DFT results

[transition-state theory on r2SCAN+rVV10] Si(110), with one H on each top Si atom, bis(cyclopentadienyl)ruthenium adsorbed, 1.25 nm² cell, gas at 10 Pa (remark: not checked against measurements): log10 of the equilibrium fractional coverage by the intact molecule, ignoring reactions (250 °C) = -8.8
[r2SCAN+rVV10] bare platinum(111), reaction HfCl4 → HfCl3* + Cl* at a full inhibitor layer of butylphosphonic acid (bound by BuPO3H2 → PC4H10O3* + ½ H2; 4.8 per nm²), less one molecule per cell,, 1.67 nm² supercell (remark: not checked against measurements; the reference layer relaxed to a lower form): reaction energy (from the separated reactants to the adsorbed products) = -2.38 eV
[transition-state theory on r2SCAN+rVV10] amorphous MoO₃, OH coverage 4.1 nm⁻² (native MoOx model), reaction Ru(tmm)(CO)3 → Ru(tmm)(CO)2* + CO (Ru(tmm)(CO)3 = tricarbonyl(trimethylenemethane)ruthenium) at a full inhibitor layer of acetic acid (bound by AcOH + OH* → C2H3O2* + H2O; 4.1 per nm²), at a gas pressure of 10 Pa, in a 1.46 nm² simulation cell (remark: not checked against measurements; a structure isn't fully relaxed; from a constrained structure, not a true saddle; one patch of a glass that a learned potential made; the reference layer relaxed to a lower form; with estimated vibrations): log10 of the prefactor of the reaction from the adsorbed state in s⁻¹ (250 °C) = 14.0, log10 of the rate constant of the reaction from the adsorbed state in s⁻¹ (250 °C) = -3.2, log10 of the reverse rate constant in s⁻¹ (250 °C) = 5.9
[optB88-vdW//r2SCAN+rVV10] bare Cu(111), reaction Hf(NMe2)4 → C8H23HfN4* + H* (by C-H scission; Hf(NMe2)4 = tetrakis(dimethylamido)hafnium) at a full inhibitor layer of 1,3-diisopropylimidazol-2-ylidene (bound by IiPr → IiPr*; 1.3 per nm²), less one molecule per cell,, 1.48 nm² cell (remark: not checked against measurements; an unconfirmed saddle): transition-state energy (relative to the separated reactants) = -0.58 eV, activation barrier (from the adsorbed state) = 0.77 eV
[r2SCAN+rVV10] bare ruthenium(0001), reaction Ru(EtCp)2 → C14H17Ru* + H* (by C-H scission; Ru(EtCp)2 = bis(ethylcyclopentadienyl)ruthenium) at a full inhibitor layer of p-toluidine (bound by toluidine → C7H8N* + ½ H2; 1.9 per nm²), less one molecule per cell,, 1.57 nm² supercell: Bader charge of the reacting Ru atom at the transition state = 0.11 e, Bader charge of the reacting C atom at the transition state = -0.29 e, Bader charge of the reacting H atom at the transition state = -0.04 e
[transition-state theory on HSE06-D3(BJ)//r2SCAN+rVV10] hydroxylated wurtzite ZnO(0001), with 5.6 bridging OH per nm², reaction O-H* + RuCp2 → O-Ru(C5H5)* + CpH (RuCp2 = bis(cyclopentadienyl)ruthenium), 1.08 nm² cell, gas at 10 Pa (remark: not checked against measurements; the polar slab has an unscreened field): Arrhenius activation energy of desorption of the gaseous product (250 °C) = 0.71 eV, log10 of the rate constant of desorption of the gaseous product in s⁻¹ (250 °C) = 11.4
[r2SCAN+rVV10] Mo(110) + (2×1)-O(3-fold hollow) at θ = 1/2, reaction [C6H5N]H* + Hf(NMe2)4 → [C6H5N]Hf(NMe2)3* + HNMe2 (Hf(NMe2)4 = tetrakis(dimethylamido)hafnium) at a full inhibitor layer of aniline (bound by aniline → C6H6N* + ½ H2; 3.9 per nm²), less one molecule per cell,, 1.82 nm² supercell (remark: not checked against measurements): reaction energy (from the separated reactants to the adsorbed products) = 0.52 eV, reaction energy (from the separated reactants to the separated products) = 0.85 eV
[transition-state theory on optB88-vdW//r2SCAN+rVV10] bare tungsten(110), HfI4 adsorbed on a full inhibitor layer of aniline (bound by aniline → C6H6N* + ½ H2; 2.7 per nm²), less one molecule per cell,, 1.48 nm² supercell (remark: not checked against measurements; with estimated vibrations): Arrhenius activation energy of molecular desorption (250 °C) = 2.18 eV, log10 of the rate constant of molecular desorption in s⁻¹ (150 °C) = -7.2, log10 of the rate constant of molecular desorption in s⁻¹ (250 °C) = -2.2, log10 of the rate constant of molecular desorption in s⁻¹ (350 °C) = 1.1